First-principles data

Compound & Symmetry & Theory & ΔE$_{f}$ [eV atom⁻¹] & expt. \\
\hline
hexagonal Si$_{2}$V & - & DFT (r2SCAN) & -0.47 & formation enthalpy -122.2 kJ/mol, or -0.4222 eV/atom (hexagonal, 298 K) \\
Ca$_{11}$Sb$_{10}$ & I4/mmm, tetragonal & r2SCAN+rVV10 & -1.13 & - \\
In$_{3}$Y$_{4}$Zr & P$\bar{3}$1m, trigonal & DFT (r2SCAN) & -0.48 & - \\
NbSb & P6$_{3}$/mmc, hexagonal & DFT (r2SCAN) & -0.20 & - \\
P$_{2}$RbSbZn$_{4}$ & R$\bar{3}$m, rhombohedral & DFT (r2SCAN) & -0.32 & - \\
P$_{2}$Sn$_{2}$Sr & R$\bar{3}$m, rhombohedral & hybrid DFT (HSE06) & -0.55 & - \\
BaCd2As2 & P-3m1 & DFT (r2SCAN) & -0.79 & - \\
BaTe$_{4}$Th & P$\bar{1}$, triclinic & r2SCAN+rVV10 & -1.48 & - \\
Ga$_{3}$MgN$_{3}$ & P3m1, trigonal & hybrid DFT (HSE06) & -0.53 & - \\
LiLuTe$_{2}$ & P$\bar{3}$m1, trigonal & r2SCAN+rVV10 & -1.46 & - \\
Cs$_{2}$P$_{2}$Se$_{6}$ & Immm, orthorhombic & r2SCAN+rVV10 & -0.67 & - \\
ordered PtCd$_{0.5}$Zn$_{0.5}$ & Pmmm, orthorhombic & DFT (r2SCAN) & -0.49 & - \\